Simulation summary

Within r2SCAN molecular dynamics, the recoil ejection of H from the surface of H-modified Mo(110) (10.7 H nm⁻² added to the bare surface) (kick along the outward normal to the H atom, which has 3 H-Mo bonds to the surface and is outermost, 0.84 nm² cell at 0 K, one trajectory after a recoil of 3.305 eV) is found to have a m(H) within the atomic spheres at t = 2.2 fs of 0.00 μ_B, a m(H) within the atomic spheres at t = 4.75 fs of 0.00 μ_B, a m(H) within the atomic spheres at t = 7.53 fs of 0.00 μ_B, a m(H) within the atomic spheres at t = 12.43 fs of 0.31 μ_B and a m(H) within the atomic spheres at t = 19.59 fs of 0.36 μ_B.

Within r2SCAN molecular dynamics, the recoil ejection of H from the surface of HCl-treated Si(110) (starting termination of one H per top Si, uptake of 3.2 HCl per nm²) (kick along the outward normal to the H atom, which has 1 H-Si bond to the surface and lies 0.97 Å below the highest atom, 1.25 nm² cell at 0 K, one trajectory after a recoil of 4.168 eV) is found to have a m(H) within the atomic spheres at t = 1.95 fs of 0.00 μ_B, a m(H) within the atomic spheres at t = 4.18 fs of 0.00 μ_B, a m(H) within the atomic spheres at t = 7.2 fs of 0.25 μ_B, a m(H) within the atomic spheres at t = 11.71 fs of 0.34 μ_B, a m(H) within the atomic spheres at t = 19.15 fs of 0.37 μ_B and a m(H) within the atomic spheres at t = 29.19 fs of 0.38 μ_B.